Within MACE-MPA-0 (machine-learned potential), Sr2Ni2As2N [P-1] is found to have a cell volume per atom of 19.2 Å³/atom. CoRh [#141] was studied in DFT (r2SCAN) (remark: doubtful), where its cell volume per atom equals 12.8 Å³/atom.